First-principles data

Formula	Space group	Functional	Remark	ΔE_mix vs. P21/m BaSrTiSe₄ and P21/m BaSrTiTe₄ [meV per atom]
Ba₂Sr₂Ti₂Te₃Se₅	P1, No. 1	DFT-HSE06	doubtful: the cell and its end members may not have kept one structure	12.33